At the r²SCAN level, cesium rubidium thallium chloride (CsRb3Tl2Cl10) (space group Pmm2, #25) (remark: doubtful: the cell and its end members may not have kept one structure) shows a formation energy referenced to the I4mm phases of Cs2TlCl5 and Rb2TlCl5 of 0.739 meV atom⁻¹.
According to LDA, Al5NAs4 (space group Cm) (remark: doubtful: it includes the strain energy of another functional's geometry) has a ΔHf of -0.6 eV/atom.